TiNb15 (space group Pm-3m) / r2SCAN+D3(BJ)-ATM / D(E) averaged from about 0.4 eV below to about 0.4 eV above EF 1.406 states/eV per atom
Ra2ZrO4 (space group I4/mmm) / TASK / hole conductivity effective mass (directional harmonic mean) 1.367 m_e
NiTaO4(110) surface (space group I41md), thickness t = 11.6 Å / PBEsol+U / E_vac − E_CBM 6.9 eV
GaAl2PSb2 (space group P3m1), S_P defect (next to 3 Al and 1 Ga), 1 out of 6 / r2SCAN (remark: doubtful) / net spin magnetisation per cell 0.375 Bohr magnetons / largest local spin magnetic moment μ_spin 0.037 Bohr magnetons
NaCa3Bi2H (space group Immm) / r2SCAN / hole conductivity effective mass (directional harmonic mean) 0.387 m_e
Ag3Cu (space group R-3m), (11-20) surface, 12.7 Å film / r2SCAN+SOC / D(E) averaged from about 0.2 eV below to about 0.2 eV above EF 0.298 states/eV per atom
PbGe2Br6 (space group C2/m) / rVV10 (remark: doubtful) / hole conductivity effective mass (directional harmonic mean) 1.169 m_e
Ta3Mo(101) surface (space group P4/nmm), thickness t = 9.4 Å / EAM (force field) / surface formation energy 2.4 J/m^2
La3AgAl3Ge2(10-10) surface (space group P-62m), thickness t = 18.9 Å / LDA / work function 2.6 eV
Au2Cu (space group I4/mmm), (001) surface, 17.2 Å film / PBEsol / work function 5.1 eV
Rh2CoAl3 (space group P4/mmm) / HSE06 / D(E) averaged from about 0.2 eV below to about 0.2 eV above EF 0.212 states/eV per atom / near-EF spin polarization 38.69 % / largest local spin magnetic moment μ_spin 1.254 Bohr magnetons
Y3RuAl3Sn2(10-10) surface (space group P-62m), thickness t = 6.2 Å / r2SCAN+SOC / D(E) averaged from about 0.2 eV below to about 0.2 eV above EF 0.780 states/eV per atom
HfSn3O8 (space group Cm) / r2SCAN50 / calculated largest gap near EF 7.903 eV / calculated energy of the lowest unoccupied state relative to the highest occupied state 7.903 eV
HfB2, (10-11) film, t ≈ 15 Å, outermost Hf atoms replaced with Zr / r2SCAN / work function 4.0 eV
CaInF6 (space group Fm-3m) / HSE06 / calculated Eg 0.0 eV
Pt10GeSi4 (space group P-1), Ga_Si defect (site 2 of 2), 1 out of 8 / r2SCAN / D(E) averaged from about 0.4 eV below to about 0.4 eV above EF 0.224 states/eV per atom
Y2Sc2Cu4O4TeSe3 (space group I4mm) / MS0 / CBM effective mass 2.06 m_e
Ca2PtAu(100) surface (space group P21/m), thickness t = 10.8 Å / optB88-vdW / work function 2.8 eV
MgCd3SSe3 (space group Cm), (010) surface, 4.2 Å film / HSE06 / calculated Eg 3.3 eV
cubic CdS (space group F-43m), Be_Cd defect, 1 out of 16 / r2SCAN / substitution energy -0.4 eV
Lu2Te3 (space group Fddd) / WC / calculated Eg 0.5 eV
Au2Ag8In(001) surface (space group C2/m), thickness t = 6.2 Å / HSE06 (remark: doubtful: it includes the strain energy of another functional's geometry) / surface formation energy 1.0 J/m^2
Cu3AlTe4 (space group P-43m), Co_Al defect, 1 out of 4 / r2SCAN-L (remark: doubtful: it includes the strain energy of another functional's geometry) / substitution energy 1.0 eV
Zr2Ti2NbN5 (space group R3m) / r2SCAN / a 3.118 Å / lattice parameter c 38.34 Å